DFT results

Ag₂TiMoO₆ (P4/mmm, No. 123) by CHGNet 0.3.0 (machine-learned potential) -> polycrystalline shear modulus in the Voigt-Reuss-Hill approximation 61.83 GPa, isotropic Young's modulus in the Voigt–Reuss–Hill (VRH) scheme 164.9 GPa, elastic stiffness c11 299.2 GPa, elastic stiffness c12 101.6 GPa, elastic stiffness c13 98.75 GPa, elastic stiffness c33 289.7 GPa
AuCr₂RuO₄ (C2/m, No. 12) by MACE-MPA-0 (machine-learned potential) (remark: not the ground state) -> polycrystalline shear modulus in the Voigt-Reuss-Hill approximation 57.66 GPa, isotropic Young's modulus in the Voigt–Reuss–Hill (VRH) scheme 154.8 GPa